| formula | space group | functional | remark | result |
|---|---|---|---|---|
| Sc2InBN4 | R3m | DFT (PBEsol) | - | hole mass (harmonic mean over directions) 0.579 m_e |
| Mo4Sn3PbO16 | R3 | DFT-LDA | - | hole mass (harmonic mean over directions) 3.387 m_e |
| Ag2ZnSiS2Se2 | Fmm2 | HSE06 hybrid DFT | - | hole mass (harmonic mean over directions) 0.706 m_e |
| SrCaLi2P2 | P-3m1 | TASK | - | hole mass (harmonic mean over directions) 0.367 m_e |
| Ba2SrPbS4 | P2/m | vdW-DF3-opt1 | doubtful | hole mass (harmonic mean over directions) 0.569 m_e |
| Li2TeIBr5 | Cm | r²SCAN+D3(BJ) | - | hole mass (harmonic mean over directions) 0.829 m_e; highest zone-centre vibration of the computed cell 271.8 cm⁻¹; energy of mixing from Li2TeI6 and Li2TeBr6 in the P-31m structure 3.359 meV/atom |
| Hf2PtNiGe2 | P-4m2 | DFT-LDA | doubtful: the gap is so narrow that the bands may be inverted | hole mass (harmonic mean over directions) 0.426 m_e |
| K6H4IBr | C2/m | DFT (PBEsol) | doubtful | hole mass (harmonic mean over directions) 3.791 m_e |
| SrYAuSeTe2 | Cmcm | r²SCAN+D3(BJ)-ATM | - | hole mass (harmonic mean over directions) 0.290 m_e |
| NbCoSi | F-43m | r2SCAN meta-GGA | - | hole mass (harmonic mean over directions) 0.554 m_e |
| Ca2AuO2Br | R-3m | DFT-LDA | doubtful | hole mass (harmonic mean over directions) 6.589 m_e |
| Na2LiAu3C6 | R32 | BLYP | - | hole mass (harmonic mean over directions) 0.937 m_e |
| GeZr2O6 | Cm | r²SCAN+D3(BJ) | doubtful | hole mass (harmonic mean over directions) 2.508 m_e |
| KRbZnSe2 | Ima2 | DFT-LDA | doubtful | hole mass (harmonic mean over directions) 1.284 m_e |
| MgCd2Zn3Se6 | P3m1 | DFT (PBEsol) | - | hole mass (harmonic mean over directions) 0.300 m_e; shear modulus (Hill average) 19.81 GPa; Young's modulus (Hill average) 53.17 GPa; elastic constant C11 86.59 GPa; elastic constant C12 41.06 GPa |
| CdTl2Cl2 | I4/mmm | DFT (PBEsol) | - | hole mass (harmonic mean over directions) 0.516 m_e |
| BaAl2S2Se2 | Cccm | DFT-LDA | - | hole mass (harmonic mean over directions) 0.763 m_e |
| WMo2S2Se4 | Cm | TASK | - | hole mass (harmonic mean over directions) 0.798 m_e |
| Ga5Al3Sb4As4 | Amm2 | TM | - | hole mass (harmonic mean over directions) 0.115 m_e |
| Sr4BaS5 | I4/mmm | WC | - | hole mass (harmonic mean over directions) 0.491 m_e |
| Cs3Au2I | Immm | TASK | doubtful | hole mass (harmonic mean over directions) 1.921 m_e |
| RbSnP | R3m | HLE17 | - | hole mass (harmonic mean over directions) 0.579 m_e |
| BaScAgS2Se | Cmcm | TASK | - | hole mass (harmonic mean over directions) 0.664 m_e |
| BaNb2O6 | C2/m | SOGGA | - | hole mass (harmonic mean over directions) 1.296 m_e |